First-principles data

We ran r²SCAN+rVV10 on a free-standing (001)-cut slab of Pbca TiO2 (brookite) containing 6 layers of metal atoms (HCl adsorbed on both surfaces at 2 per 50 Å² each, indexed to lattice parameters 9.2, 5.4 and 5.1 Å) (remark: not checked against measurements) and found that its avg. M–OH bond length (surface OH, bound to 2 cations) is 2.02 Å and its ⟨q_Bader⟩ of μ_2-OH at the surface is -0.61 e.
We ran DD-PBE0 on r²SCAN geometries on a-SiOₓ, x = 1.5, with a single Mo interstitial (EF = Eg/2 above the VBM) (remark: not checked against measurements; the glass is a bond-switching model; no lower charge was tried) and found that its lowest-energy charge state is 0.00 e.